Calculated properties

1. α-Al2O3 (R-3c, #167), C_Al defect, total magnetic moment 1 μB for q = +2 and 0 μB for q = +1: hybrid DFT (HSE06) E(2+/+) - E_VBM 0.62 eV, E_CBM - E(2+/+) 7.49 eV
2. β-SiC, Mg_Si defect, total magnetic moment 3 μB for q = +1 and 2 μB for q = 0: DD-r2SCAN E(+/0) - E_VBM 0.60 eV, donor ionization energy (+/0) 2.00 eV